PtIr$_4$Rh$_5$ (P4/mmm) was studied in DFT-r2SCAN, where its Rh 4d contribution to N(E$_F$) in states per eV per Rh atom equals 1.10, its Ir 5d contribution to N(E$_F$) in states per eV per Ir atom equals 1.02 and its Pt 5d contribution to N(E$_F$) in states per eV per Pt atom equals 0.82.
Sn$_2$AlLa$_2$ (Immm) was studied in DFT-r2SCAN, where its La 5d contribution to N(E$_F$) in states per eV per La atom equals 0.57, its La 4f contribution to N(E$_F$) in states per eV per La atom equals 0.054, its Al 3p contribution to N(E$_F$) in states per eV per Al atom equals 0.14, its Sn 5s contribution to N(E$_F$) in states per eV per Sn atom equals 0.023 and its Sn 5p contribution to N(E$_F$) in states per eV per Sn atom equals 0.19.
Within DFT-r2SCAN, ZrFe4B2 (P42/mnm) is found to have a Zr 4d contribution to N(E$_F$) in states per eV per Zr atom of 0.57, a Fe 3d contribution to N(E$_F$) in states per eV per Fe atom of 0.58 and a B 2p contribution to N(E$_F$) in states per eV per B atom of 0.25.
Within DFT-r2SCAN, SnRhAcO$_6$ (P$\bar{3}$1c) is found to have a Rh 4d contribution to N(E$_F$) in states per eV per Rh atom of 0.84, an Ac 6d contribution to N(E$_F$) in states per eV per Ac atom of 0.039, an Ac 5f contribution to N(E$_F$) in states per eV per Ac atom of 0.013, a Sn 5s contribution to N(E$_F$) in states per eV per Sn atom of 0.006, a Sn 5p contribution to N(E$_F$) in states per eV per Sn atom of 0.016 and an O 2p contribution to N(E$_F$) in states per eV per O atom of 0.12.